Calculated properties

Q: What does HSE06 give for a defect pair of an O substitutional on N and an O substitutional on N (O_N–O_N) in aluminum nitride (charge -1, spin 1/2, about C1 symmetry, nucleus: Al with 4 N at 1.85 to 1.90 Å, 5.32 Å from the atom with the most spin) (remark: this charge is never the stable one)?
A: The quadrupole coupling constant C_Q(²⁷Al) is -3.22 MHz, the quadrupolar asymmetry parameter η_Q is 0.78, the net spin within the atom's Voronoi cell is 0.009 electrons, the s-projected spin magnetization within the atom's PAW sphere is 0.003 electrons, the p-projected spin magnetization within the atom's PAW sphere is 0.003 electrons and the d-projected spin magnetization within the atom's PAW sphere is 0.001 electrons.

Task: estimate the r2SCAN on HSE06 geometries result for a defect pair of an O self-interstitial and a La substitutional on Al (Oᵢ–La_Al) in α-aluminum oxide (charge -1, spin 1/2, about C1 symmetry, nucleus: Al with 6 O at 1.80 to 2.05 Å, 2.41 Å from the atom with the most spin) (remark: this charge is never the stable one).
Answer: quadrupole coupling constant C_Q(²⁷Al) -6.43 MHz and net spin within the atom's Voronoi cell -0.005 electrons